Q: What does HSE06 hybrid DFT give for BaPb3Se4 (Pm-3m, cubic) (remark: doubtful: it includes the strain energy of another functional's geometry)?
A: The ΔE_mix vs. Fm-3m BaSe and Fm-3m PbSe is 40.03 meV per atom.

Task: estimate the WC result for BaPbSe2 (P4/mmm) (remark: doubtful: it includes the strain energy of another functional's geometry).
Answer: ΔE_mix vs. Fm-3m BaSe and Fm-3m PbSe 29.36 meV per atom